Computed values

At the HLE16 level, LiZrPtGa [F-43m] (remark: doubtful) shows an average high-frequency dielectric constant of 22.24 and a n∞ (orientational average) of 4.716.
When unstrained ZnSe (F-43m) is measured, the refractive index is 2.4 (at 2500 nm). When unstrained ZnSe (cubic, F-43m) is measured, the electronic permittivity is 5.9. According to DFT-LDA, zinc-blende ZnSe [F-43m] (+3% uniaxial strain along [001]) (remark: doubtful) has an average high-frequency dielectric constant of 7.542 and a n∞ (orientational average) of 2.746.